DFT results

Compound; System; Theory; Remark; Binding energy (positive if bound) relative to interstitial H 2.1 Å into the amorphous SiO2 (Fermi level at mid-gap of 4H-SiC) [eV]; Binding energy (positive if bound) relative to interstitial H 2.1 Å into the amorphous SiO2 (Fermi level at the CBM of 4H-SiC) [eV]
near-interface O vacancy plus H at the 4H-SiC(11-20)/SiO2 interface; 0.6 angstroms inside the SiO2 (amorphous) from interface 1; DFT-HSE06; "one site in one model; the passivant doesn't stay bonded at the defect; involves a charge that breaks a bond of the interface's own; not checked against measurements"; -0.19; 0.02